Simulation summary

Experiment gives unstrained Mn0.50Zn0.50 (alloy, β1, CsCl type, Pm-3m) an ordered moment of 3.4 μB (for Mn, canted, total Mn moment, neutron diffraction). r2SCAN meta-GGA gives B2 ZnMn (No. 221) (on the lattice of TaMn) a density of electronic states g(E) within roughly 0.2 eV on either side of the Fermi level of 0.511 states/eV per atom, an average Fermi velocity of 5.971 10⁵ m/s, a spin polarization near E_F of -43.71 % and a highest spin magnetic moment among all atomic sites of 3.861 μ_B.
r2SCAN+SOC gives LaScCu2 (P4/mmm) a density of electronic states g(E) within roughly 0.2 eV on either side of the Fermi level of 0.743 states/eV per atom and an average Fermi velocity of 4.438 10⁵ m/s.
optB88-vdW predicts that La3Zn2Ge (No. 123) has a density of electronic states g(E) within roughly 0.2 eV on either side of the Fermi level of 1.043 states/eV per atom.
MS2 gives Mg2CoPtCu4 (No. 139) (remark: not the ground state) a density of electronic states g(E) within roughly 0.2 eV on either side of the Fermi level of 0.338 states/eV per atom, a spin polarization near E_F of -17.76 % and a highest spin magnetic moment among all atomic sites of 1.724 μ_B.
OFR2 gives Sc2Pd3Sn2 (No. 160) a density of electronic states g(E) within roughly 0.2 eV on either side of the Fermi level of 0.656 states/eV per atom.
r2SCAN meta-GGA gives AuGeP2 (No. 122) (on the lattice of CuGeP2) a density of electronic states g(E) within roughly 0.2 eV on either side of the Fermi level of 0.457 states/eV per atom.
SCAN gives Ag3In (Pmm2) (remark: doubtful: the k-mesh, or the interpolation on it, may be too coarse) a density of electronic states g(E) within roughly 0.2 eV on either side of the Fermi level of 0.277 states/eV per atom.
WC predicts that Ta3Mo3Pt2 (No. 155) has a density of electronic states g(E) within roughly 0.2 eV on either side of the Fermi level of 1.035 states/eV per atom.
r2SCAN meta-GGA predicts that CaPdAg4 (No. 216) (-0.5% biaxial strain in the (111) plane) has a density of electronic states g(E) within roughly 0.2 eV on either side of the Fermi level of 0.258 states/eV per atom, a strain energy of 0.433 meV per atom and an avg. in-plane stress (+ = tension) of -0.736 GPa.
DFT (PBEsol) predicts that Sc4Al2CN (No. 164) (on the lattice of Sc4Ga2CN) has a density of electronic states g(E) within roughly 0.2 eV on either side of the Fermi level of 0.619 states/eV per atom.
mBEEF gives NaO3 (P21) (at 5 GPa) (remark: doubtful: the cell's symmetry or starting geometry may have kept it from a lower structure) a density of electronic states g(E) within roughly 0.2 eV on either side of the Fermi level of 0.969 states/eV per atom.
WC gives YCu2Al3 (P6/mmm) (+3% shear strain between [0001] and [11-20]) a density of electronic states g(E) within roughly 0.2 eV on either side of the Fermi level of 0.269 states/eV per atom.
WC predicts that Mg5Si (No. 189) (remark: doubtful) has a density of electronic states g(E) within roughly 0.2 eV on either side of the Fermi level of 0.394 states/eV per atom.
DFT (PBEsol) gives CuZr3N4 (No. 139) a density of electronic states g(E) within roughly 0.2 eV on either side of the Fermi level of 0.281 states/eV per atom, a Hill shear modulus of 122.5 GPa, an isotropic Young's modulus in the Voigt–Reuss–Hill (VRH) scheme of 314.4 GPa, an elastic constant C11 of 443.7 GPa, an elastic constant C12 of 199.6 GPa and an elastic constant C13 of 135.4 GPa.
HSE06 hybrid DFT gives BaMg2Ag2 (No. 139) a density of electronic states g(E) within roughly 0.2 eV on either side of the Fermi level of 0.478 states/eV per atom.
HISS predicts that HfTi2ZrN4 (P3m1) has a density of electronic states g(E) within roughly 0.2 eV on either side of the Fermi level of 0.257 states/eV per atom.
r2SCAN meta-GGA gives V3B4 (Immm) (+2% uniaxial strain along [100], other dimensions held) a density of electronic states g(E) within roughly 0.2 eV on either side of the Fermi level of 0.389 states/eV per atom, a strain energy of 6.762 meV per atom and a uniaxial normal stress (compression negative) of 12.61 GPa.
DFT-LDA gives Hf4AsSnN2 (No. 187) (on the lattice of Hf4AuSnN2) a density of electronic states g(E) within roughly 0.2 eV on either side of the Fermi level of 0.404 states/eV per atom.
vdW-DF-cx predicts that IrAg2CuAl4 (P3m1) (+0.8% uniaxial strain along [11-20]) has a density of electronic states g(E) within roughly 0.2 eV on either side of the Fermi level of 0.236 states/eV per atom.
vdW-DF-cx gives Pt7Ni2 (P-31m) (at 2.5 GPa) a density of electronic states g(E) within roughly 0.2 eV on either side of the Fermi level of 1.628 states/eV per atom, a spin polarization near E_F of -39.80 % and a highest spin magnetic moment among all atomic sites of 0.853 μ_B.
OFR2 predicts that RuCo2Ag (No. 156) (at 6 GPa) has a density of electronic states g(E) within roughly 0.2 eV on either side of the Fermi level of 0.859 states/eV per atom, an average Fermi velocity of 3.313 10⁵ m/s, a spin polarization near E_F of -8.40 % and a highest spin magnetic moment among all atomic sites of 1.731 μ_B.
DFT (PBEsol) predicts that PtAuIn (No. 74) has a density of electronic states g(E) within roughly 0.2 eV on either side of the Fermi level of 0.218 states/eV per atom, a Hill shear modulus of 49.82 GPa, an isotropic Young's modulus in the Voigt–Reuss–Hill (VRH) scheme of 132.3 GPa, a VRH Poisson's ratio of 0.328, a polycrystalline longitudinal elastic wave velocity v_l of 3.781 km/s and a transverse acoustic velocity v_T in polycrystalline form of 1.914 km/s.
HSE06 hybrid DFT gives CaRh2GeP (No. 107) (on the lattice of BaRh2GeP) a density of electronic states g(E) within roughly 0.2 eV on either side of the Fermi level of 0.273 states/eV per atom.
r2SCAN+SOC predicts that Ta2NbTiN4 (No. 25) (on the lattice of Ta2NbVN4) has a density of electronic states g(E) within roughly 0.2 eV on either side of the Fermi level of 0.437 states/eV per atom.